DFT (r2SCAN) predicts that Pt9Si in Cmmm has a mean absorption of a small sphere in water from 700 to 1350 nm of 2.8 μm² per μm³ and a mean absorption of a small sphere in water from 400 to 700 nm of 15.2 μm² per μm³.